{"compound": "pyrite-type GeN2", "space_group": "Pa-3", "system": "(001) surface, 11.7 Å film", "method": "revTPSS", "electron affinity [eV]": 3.47}
{"compound": "InCrS3", "system": "two-dimensional structure", "method": "GGA-PBEsol", "remark": "doubtful: this method may have relaxed the cell to another structure than the given one", "electron affinity [eV]": 5.49}
{"compound": "CsNaPo", "space_group": "P4/nmm", "system": "(100) facet, 13.4 Å thick film", "method": "LDA", "electron affinity [eV]": 2.32}
{"compound": "LaZnPO", "space_group": "P4/nmm", "system": "(100) facet, 12.0 Å thick film", "method": "r²SCAN", "electron affinity [eV]": 2.53}
{"compound": "CsFeGaF6", "space_group": "P312", "system": "(11-20) facet, 8.1 Å thick film", "method": "r2SCAN+rVV10", "electron affinity [eV]": 3.27}
{"compound": "ordered Sn0.5Ge0.25Si0.25", "space_group": "P21/m", "system": "(001) facet, d_slab = 14.0 Å, hydrogen termination", "method": "PBEsol+D3(BJ)", "electron affinity [eV]": 3.93}
{"compound": "CdZn2S3", "space_group": "R3m", "system": "(11-20) facet, 7.8 Å thick film", "method": "GGA-PBEsol", "electron affinity [eV]": 3.89}
{"compound": "Hf2TiS4Se2", "system": "neutral missing S atom (next to 3 Hf) in a sheet, supercell of 27 atoms", "method": "r²SCAN", "electron affinity [eV]": 5.32}
{"compound": "Li3LaAs2", "space_group": "P-3m1", "system": "(10-10) facet, 11.2 Å thick film", "method": "r²SCAN", "electron affinity [eV]": 3.40}
{"compound": "BaIrSbO6", "space_group": "P312", "system": "(11-20) surface, 10.6 Å film", "method": "GAM", "electron affinity [eV]": 5.16}
{"compound": "CaHfV2O8", "space_group": "I-4m2", "system": "(100) surface, 3.5 Å film", "method": "HSE", "electron affinity [eV]": 3.83}
{"compound": "germanium ditelluride", "space_group": "C2/c", "system": "(001) facet, 20.1 Å thick film", "method": "HSE12s", "remark": "doubtful: this k-mesh is coarse for a metal", "electron affinity [eV]": 4.94}
{"compound": "MgSnSi2O6", "space_group": "C2/c", "system": "(001) surface, 10.3 Å film", "method": "rev-vdW-DF2", "electron affinity [eV]": 3.04}
{"compound": "ordered In0.2Ga0.8P", "space_group": "R3m", "system": "(11-20) facet, 5.9 Å thick film", "method": "HISS", "electron affinity [eV]": 4.72}
{"compound": "BaMgBiH", "space_group": "P4/nmm", "system": "(100) facet, 7.1 Å thick film", "method": "HSE", "electron affinity [eV]": 2.57}
{"compound": "RbK2H2F", "space_group": "I4/mmm", "system": "(110) surface, 11.2 Å film", "method": "HSE", "electron affinity [eV]": 0.60}
{"compound": "lithium ytterbium oxide", "system": "thin (001)-oriented layer, thickness ≈ 7 Å, Er substituted for the outermost Yb", "method": "r²SCAN", "remark": "doubtful: the cell isn't fully relaxed; 4f levels left out", "electron affinity [eV]": 1.65}
{"compound": "RbH2OF", "space_group": "Pnma", "system": "(010) surface, 4.1 Å film", "method": "GGA-PBEsol", "remark": "doubtful: the cells may differ in a second way, such as a distortion that only some of them made, so their differences needn't come from the stated change", "electron affinity [eV]": 1.03}
{"compound": "CaMgP2Se6", "space_group": "R3", "system": "two-dimensional structure, 4-layer", "method": "HSE06+D3", "electron affinity [eV]": 3.71}
{"compound": "trirutile-type lithium hexafluorogermanate", "system": "(100) facet, 9.2 Å thick film", "method": "N12", "electron affinity [eV]": 4.62}
{"compound": "KAl2NbO6", "space_group": "C2/c", "system": "(001) facet, 11.3 Å thick film", "method": "HISS+SOC", "electron affinity [eV]": 2.82}
{"compound": "RbAgO2", "space_group": "Cmcm", "system": "(100) facet, 9.3 Å thick film", "method": "HISS", "electron affinity [eV]": 2.29}
{"compound": "lithium azide (LiN3)", "space_group": "C2/m", "system": "(010) surface, 6.6 Å film", "method": "HISS", "electron affinity [eV]": 1.14}
{"compound": "CdO", "system": "(101) film, about 10 Å thick, with Hg for the outermost Cd", "method": "WC", "electron affinity [eV]": 4.97}